| Formula | Symmetry | Theory | Crystallographic density D_x [g/cm3] | Energy above the lowest-energy combination of other phases [meV atom⁻¹] | Cohesive energy [eV atom⁻¹] |
|---|---|---|---|---|---|
| Mn7Rb4As6 | C2, No. 5 | r²SCAN+rVV10 | 4.72 | 78 | 3.23 |